{"formula": "corundum (Al2O3)", "case": "pair made of an O vacancy defect and a Ga atom occupying an Al lattice site, total spin moment of 0 μB in the 0 charge state and 1 μB in the -1 charge state", "xc": "DD-r²SCAN + one-dimensional multiphonon theory with HSE06 coupling", "remark": "from an extrapolated curve; such values missed their lab check badly, and real capture can be far faster", "σ_n(T = 300 K) for direct multiphonon capture of an electron at a defect of charge 0 [cm²]": 8.6e-16}
{"formula": "4H-SiC", "case": "pair made of an interstitial O atom and a Si vacancy defect, h configuration on the Si sublattice, M(q = 0) = 0 μ_B, M(q = -1) = 1 μ_B", "xc": "HSE06 + one-dimensional multiphonon theory", "remark": "the same atoms are lower as another defect; the spin is unsure; may be a broken-symmetry spin state; from an extrapolated curve; other routes probably dominate; such values missed their lab check badly, and real capture can be far faster", "hole capture cross section by direct multiphonon emission at 300 K for the defect in charge state -1 [cm²]": 3.3e-22, "hole capture cross section by direct multiphonon emission at 150 K for the defect in charge state -1 [cm²]": 1.5e-22, "hole capture cross section by direct multiphonon emission at 450 K for the defect in charge state -1 [cm²]": 1.2e-21, "direct multiphonon hole capture coefficient at 300 K for the defect in charge state -1 [cm³/s]": 3e-15, "activation energy of the hole capture cross section near 300 K for charge state -1 [eV]": 0.06}
{"formula": "alpha-GaN", "case": "pair made of a Sc atom occupying a Ga lattice site and a Li atom occupying a Ga lattice site, total spin moment of 3 μB in the +1 charge state and 2 μB in the 0 charge state", "xc": "DD-r²SCAN + one-dimensional multiphonon theory with HSE06 coupling", "remark": "the same atoms are lower as another defect; the spin is unsure; the carrier changes its orbital on the way; from an extrapolated curve; such values missed their lab check badly, and real capture can be far faster", "hole capture cross section by direct multiphonon emission at 300 K for the defect in charge state 0 [cm²]": 2.5e-15}
{"formula": "HfO2", "sg": "Pca21", "case": "In on Hf's site, net spin 1 μB at charge 0 and 0 μB at charge -1", "xc": "r²SCAN + one-dimensional multiphonon theory with HSE06 coupling", "remark": "the same atoms are lower as another defect; from an extrapolated curve; such values missed their lab check badly, and real capture can be far faster", "hole capture cross section by direct multiphonon emission at 300 K for the defect in charge state -1 [cm²]": 3.1e-16}
{"formula": "diamond cubic Si", "sg": "Fd-3m", "case": "Al on Si's site next to interstitial Si, net spin 1 μB at charge +2 and 0 μB at charge +1", "xc": "r²SCAN + one-dimensional multiphonon theory with HSE06 coupling", "remark": "it has rearranged away from the named sites; one charge would lose its carrier to a band; other routes probably dominate; such values missed their lab check badly, and real capture can be far faster", "hole capture cross section by direct multiphonon emission at 300 K for the defect in charge state +1 [cm²]": 2.1e-22}
{"formula": "ordered Hf0.5Zr0.5O2", "sg": "Pc", "case": "pair made of an interstitial H atom and an Al atom occupying a Zr lattice site, total spin moment of 1 μB in the +1 charge state and 0 μB in the 0 charge state", "xc": "r²SCAN + one-dimensional multiphonon theory with HSE06 coupling", "remark": "the same atoms are lower as another defect; one charge would lose its carrier to a band; the host also self-traps holes; from an extrapolated curve; such values missed their lab check badly, and real capture can be far faster", "hole capture cross section by direct multiphonon emission at 300 K for the defect in charge state 0 [cm²]": 5.4e-21}
{"formula": "β-Si3N4", "case": "pair made of an interstitial O atom and a Hf atom occupying a Si lattice site, M_tot = 1 μ_B at q = -1, M_tot = 0 μ_B at q = -2, metastable state at q = -1", "xc": "HSE06 + one-dimensional multiphonon theory", "remark": "one charge is never the lowest (negative U); from an extrapolated curve; other routes probably dominate; such values missed their lab check badly, and real capture can be far faster", "hole capture cross section by direct multiphonon emission at 300 K for the defect in charge state -2 [cm²]": 2.6e-15, "hole capture cross section by direct multiphonon emission at 150 K for the defect in charge state -2 [cm²]": 3.4e-15, "hole capture cross section by direct multiphonon emission at 450 K for the defect in charge state -2 [cm²]": 3.1e-15, "direct multiphonon hole capture coefficient at 300 K for the defect in charge state -2 [cm³/s]": 3e-08, "activation energy of the hole capture cross section near 300 K for charge state -2 [eV]": 0.00}
{"formula": "monoclinic InGaZnO4", "sg": "P2/m", "case": "pair made of an O self-interstitial and an Al atom occupying a Zn lattice site, ordered cations, spin moment of 1 μB in the 0 charge state and 0 μB in the -1 charge state", "xc": "r²SCAN + one-dimensional multiphonon theory with HSE06 coupling", "remark": "one charge is never the lowest (negative U); depends on where the coupling is taken; such values missed their lab check badly, and real capture can be far faster", "σ_n(T = 300 K) for direct multiphonon capture of an electron at a defect of charge 0 [cm²]": 6.2e-17}